Computed values

BiNiZr (space group Cmcm, #63), nanosheet, layer count 1 by r²SCAN+D3(BJ) → density of states N(E) averaged over approximately EF ± 0.2 eV 0.531 states/eV per atom
(100) In5Sr surface (space group Cmmm, #65), film 4.7 angstroms in thickness by HISS (remark: doubtful) → density of states N(E) averaged over approximately EF ± 0.2 eV 0.504 states/eV per atom
Au2PdTi (space group Pmmn, #59) by HSE → density of states N(E) averaged over approximately EF ± 0.2 eV 0.355 states/eV per atom
Au2Pt3, (0001)-oriented film, approximately 12 Å thick, {111} in cubic notation by PBEsol+SOC → density of states N(E) averaged over approximately EF ± 0.2 eV 0.877 states/eV per atom